Computed values

When Sc5As2Se2 [Cmce] is calculated with HISS, the density of states within about 0.4 eV of the Fermi energy is 0.549 states/eV per atom. We ran r2SCAN on a (1 1 0) slab of intermetallic YScRuAg [P4mm] (9.3 Å film) and found that its ⟨dNN⟩ is 2.751 Å, its height difference between the highest and lowest nuclei in the film is 7.461 Å and its shortest interatomic distance is 2.577 Å. When 1T-NbTe2 [P-3m1] is calculated with r2SCAN+SOC, the density of states within about 0.4 eV of the Fermi energy is 0.589 states/eV per atom. When a lutetium atom occupying a tin lattice site (Lu_Sn) in ilmenite-type cadmium metastannate (1 in 8) is calculated with WC, the net spin magnetic moment per cell is 0.990 μB and the largest single-site spin moment (m_max) is 0.094 μB. When a (1 0 0) slab of tetragonal chromium monoboride (4.3 Å film) is calculated with PBEsol, the magnetic moment is 0.35 μ_B/atom. When a neutral Si vacancy (next to 1 Ge and 3 Si) in GeSi3 [Pmmn] (32-atom cell, Si-rich) is calculated with PET-MAD-S 1.6 (machine-learned potential), the defect formation enthalpy ΔHf is 3.80 eV. When a germanium atom occupying a gallium lattice site (Ge_Ga) in intermetallic ScGaAl [P-6m2] (1 in 12) is calculated with PBEsol (remark: doubtful), the energy of substitution is 0.18 eV. We ran HSE06 on the (100) surface of K2CuNbSe4 [Fddd] (5.7 Å film) and found that its conduction band minimum below the vacuum level is 3.21 eV. When a neutral vacant aluminum site (Vac_Al) (next to 10 Al and 2 Ti) in intermetallic TiAl6 [C2/m] (56-atom cell) is calculated with PBEsol, the density of states within about 0.4 eV of the Fermi energy is 0.648 states/eV per atom. We ran HSE06 on niobium oxide (Nb4O5) [P4_2/nmc] and found that its calculated band gap Eg is 0.00 eV. We ran LDA on Bi substituting for Sb in BaAgSbSe3 [P21/m] (1 in 4) (remark: doubtful: it includes the strain energy of another functional's geometry) and found that its energy of substitution is -0.37 eV. When a bismuth atom occupying a germanium lattice site (Bi_Ge) in RbGeFBr2 [P2_1/m] (1 in 6) is calculated with PBEsol, the energy of substitution is 1.33 eV. We ran PBEsol on a (1 1 0) slab of gold tin antimonide (AuSn4Sb3) [Pmn2_1] (12.0 Å film) (remark: doubtful: the gap is so narrow that the bands may be crossed or inverted) and found that its calculated band gap Eg is 0.12 eV. When the (11-20) surface of FrOsF6 [R-3] (4.0 Å film) is calculated with PBEsol, the magnetic moment is 0.38 μ_B/atom. We ran PET-MAD-S 1.6 (machine-learned potential) on a (11-20) slab of hafnium indium gallium nitride (Hf4InGaN2) [P-6m2] (6.4 Å film) and found that its γ_surf is 1.96 J m-2. When a (1 1 1) slab of L12 TmPt3 (4.7 Å film) is calculated with SevenNet-l3i5 (machine-learned potential), the γ_surf is 1.39 J m-2. When a gallium atom occupying an aluminum lattice site (Ga_Al) (site 6 of 7) in intermetallic Ti4ZnAl11 [P4mm] (9.09% Ga) is calculated with HSE06, the density of states within about 0.4 eV of the Fermi energy is 0.262 states/eV per atom. When lithium calcium bromide (Li2CaBr4) [C2/m] is calculated with PET-MAD-S 1.6 (machine-learned potential), the V/N is 28.6 Å3/atom. We ran r2SCAN+SOC on a neutral Pd-on-Pt antisite in MgPtPdAu [Pmmm] (32-atom cell, from the pure elements) and found that its defect formation enthalpy ΔHf is -0.02 eV. We ran GFN1-xTB (tight binding) on a two-dimensional crystal of zirconium titanium selenide (Zr2TiSe6) and found that its calculated energy of the lowest unoccupied state relative to the highest occupied state is 0.000 eV. We ran r2SCAN on a (1 1 0) slab of intermetallic CoNi2Cu2Al5 [P4mm] (6.1 Å film) and found that its E_vac − EF is 4.77 eV. We ran r2SCAN on a (1 0 0) slab of barium scandium silicide (BaScSi) [P4/nmm] (9.5 Å film) and found that its ⟨dNN⟩ is 2.945 Å, its height difference between the highest and lowest nuclei in the film is 7.928 Å and its shortest interatomic distance is 2.682 Å. When a (0 0 1) slab of ordered Ta0.8Nb0.2C [I4/m] (4.4 Å film) is calculated with HSE12s, the calculated band gap Eg is 0.00 eV. When a zinc atom occupying a silicon lattice site (Zn_Si) in palladium tin silicide (Pd5SnSi) [P4/mmm] (1 in 4) is calculated with r2SCAN, the a-axis lattice constant is 3.997 Å, the unit-cell parameter c is 6.905 Å, the mean distance between the dopant and its 8 nearest neighbours is 2.510 Å and the atomic volume change ΔΩ/Ω0 is 0.695 %.